Calculated properties

BiF<sub>6</sub>Ni (#148), Cd dopant on a Ni site, on 1 of 4 sublattice sites by HSE06 (remark: doubtful: the cells may differ in a second way, such as a distortion that only some of them made, so their differences needn't come from the stated change) → max. atomic spin moment m<sub>s</sub> 0.909 Bohr magnetons
FeSb2O6 (P42/mnm), neutral O vacancy (site 1 of 2), 36-atom cell, from the pure elements by optPBE-vdW (remark: doubtful: it includes the strain energy of another functional's geometry) → energy of formation 2.93 eV
Hf<sub>3</sub>NbO<sub>10</sub>Ti<sub>2</sub> (#8), neutral vacancy on the Hf sublattice (site 1 of 3), 48-atom supercell by r2SCAN → DOS near E<sub>F</sub> (about ±0.4 eV) 0.146 states/eV per atom, spin polarisation near the Fermi level 59.97 %, M<sub>tot</sub> per cell 5 Bohr magnetons, max. atomic spin moment m<sub>s</sub> 0.683 Bohr magnetons
L12-ordered Au<sub>3</sub>Cu, vanadium dopant on an Au site, on 1 of 24 sublattice sites by PBEsol → DOS near E<sub>F</sub> (about ±0.4 eV) 0.383 states/eV per atom, spin polarisation near the Fermi level 16.38 %, max. atomic spin moment m<sub>s</sub> 2.220 Bohr magnetons
TiNbMnRu (P4mm), (110) surface, 6.4 Å film by r2SCAN (remark: doubtful) → work function 4.39 eV
Ga<sub>4</sub>La<sub>9</sub>(101) surface (#87), 9.3 Å slab by PBEsol → DOS near E<sub>F</sub> (about ±0.2 eV) 1.190 states/eV per atom
CaCoSb<sub>2</sub> (#129), Au dopant on a Co site, on 1 of 8 sublattice sites by PBEsol → substitution energy 0.09 eV
AsCu<sub>3</sub>S<sub>4</sub> (#31), Mn dopant on an As site, on 1 of 4 sublattice sites by HSE06 → calculated max. energy gap near E<sub>F</sub> 0.207 eV, calculated HOMO-LUMO gap 0.000 eV, M<sub>tot</sub> per cell 2 Bohr magnetons, max. atomic spin moment m<sub>s</sub> 3.743 Bohr magnetons [measured: undoped AsCu3S4 (enargite, Pmn21): band gap 1.3 eV]
CuIrMo<sub>6</sub> (#200), neutral Mo-on-Ir antisite, 32-atom supercell by r²SCAN+SOC → DOS near E<sub>F</sub> (about ±0.4 eV) 0.888 states/eV per atom
AlNbNi<sub>2</sub> (#123), Au dopant on a Ni site, doped with 12.5% gold by r2SCAN → DOS near E<sub>F</sub> (about ±0.4 eV) 0.687 states/eV per atom
Fe3Co3Pt2Ni2 (P4mm), (110) surface, 3.9 Å film by PBEsol → DOS near E<sub>F</sub> (about ±0.2 eV) 1.093 states/eV per atom, spin polarisation near the Fermi level -55.05 %, max. atomic spin moment m<sub>s</sub> 2.955 Bohr magnetons
In<sub>2</sub>PdRh<sub>3</sub>Y<sub>2</sub> (#156), neutral In-on-Y antisite (next to 6 In, 3 Pd and 5 Rh), 32-atom simulation cell, with respect to the elemental phases by PET-OMat-S (machine-learned potential) → energy of formation 1.50 eV
β-indium(II) selenide (#194), Zn dopant on a Se site, on 1 of 16 sublattice sites by r²SCAN+D3(BJ) → a-axis length 4.032 angstrom, c-axis lattice parameter 16.80 angstrom, mean dopant-site bond length (CN = 3) 2.657 angstrom, per-atom volume change ΔV/V<sub>0</sub> -0.827 %
F<sub>2</sub>O<sub>3</sub>Sr<sub>2</sub>Ti (#129) by SevenNet-l3i5 (machine-learned potential) (remark: without LO-TO splitting) → highest Γ-point phonon frequency 855 cm⁻¹
tungsten diphosphide (#12), Y dopant on a W site, on 1 of 12 sublattice sites by PET-OMat-S (machine-learned potential) → substitution energy -0.06 eV
AlCuGa<sub>4</sub> (#140), Ge dopant on an Al site, on 1 of 4 sublattice sites by PET-MAD-S 1.6 (machine-learned potential) → substitution energy 0.67 eV
B<sub>2</sub>La<sub>2</sub>N<sub>2</sub>NiRh (#115), Al dopant on a B site, doped with 12.5% aluminum by HSE06 → DOS near E<sub>F</sub> (about ±0.4 eV) 0.241 states/eV per atom
Ba<sub>2</sub>IrO<sub>4</sub>(100) surface (#139), 6.0 Å slab by SCAN+rVV10 → DOS near E<sub>F</sub> (about ±0.2 eV) 0.804 states/eV per atom
Ca<sub>2</sub>PdPtSn<sub>4</sub> (#38), neutral vacancy on the Pd sublattice, 32-atom simulation cell, with respect to the elemental phases by revTPSS (remark: doubtful: it includes the strain energy of another functional's geometry) → energy of formation 1.90 eV
LaPd8In2 (P-1), (010) surface, 6.2 Å film by HSE06 → calculated electronic band gap 0.00 eV
SrPbSe2 (P4/mmm), (110) surface, 9.2 Å film by r²SCAN+SOC → VBM depth below vacuum 4.38 eV
IrNi(10-10) surface (#166), 6.1 Å slab by SCAN+rVV10 (remark: doubtful: it includes the strain energy of another functional's geometry) → E<sub>surf</sub> 3.13 J m-2
NaVF4 (P21/c), (001) surface, 11.0 Å film by HISS → VBM depth below vacuum 7.62 eV
GaSc<sub>3</sub> (#221) by HSE06 → DOS near E<sub>F</sub> (about ±0.4 eV) 1.157 states/eV per atom
SeTi<sub>2</sub>(100) surface (#12), 13.7 Å slab by HSE06 → work function 4.23 eV
Cs2TaBr6 (P-3m1), (0001) surface, 12.5 Å film by MS0 → DOS near E<sub>F</sub> (about ±0.2 eV) 1.268 states/eV per atom
rocksaline MgN<sub>2</sub>W by evGW0@r²SCAN → calculated electronic band gap 1.71 eV
ordered AlP<sub>0.25</sub>As<sub>0.75</sub> (#121), neutral Al-on-As antisite (site 2 of 2), 64-atom simulation cell, with respect to the elemental phases by WC (remark: doubtful: it includes the strain energy of another functional's geometry) → energy of formation 3.81 eV
As<sub>3</sub>In<sub>7</sub>P<sub>4</sub> (#8), Hg dopant on an In site (site 3 of 7), doped with 14.3% mercury by HSE06 → calculated max. energy gap near E<sub>F</sub> 0.522 eV, calculated HOMO-LUMO gap 0.000 eV
As<sub>18</sub>BiIn<sub>17</sub> (#160) by PBEsol (remark: doubtful) → max. atomic spin moment m<sub>s</sub> 0.029 Bohr magnetons
PdSrTe (#109) by r2SCAN (remark: doubtful: the gap is so narrow that the bands may be inverted) → orientationally averaged effective hole mass (harmonic average) 0.412 m0
F<sub>3</sub>PdTl (#221), neutral native F interstitial, 40-atom simulation cell, with respect to the elemental phases by r²SCAN+SOC (remark: doubtful) → energy of formation -0.97 eV